formula & method & remark & log10 of the forward rate constant in s⁻¹ (200 °C) & log10 of the forward rate constant in s⁻¹ (300 °C) & log10 of the forward rate constant in s⁻¹ (400 °C) & log10 of the backward rate constant in s⁻¹ (300 °C, per site at unit coverages) \\
\hline
elementary step CH3C(CH)CH2* → CH3C(CH)CH* + H* on the N-terminated (10-11) surface of ε-phase TaN & harmonic transition-state theory on optB88-vdW//rev-vdW-DF2 & the same calculation in rev-vdW-DF2 missed its lab check on barriers & 7.4 & 8.5 & 9.2 & 1.9 \\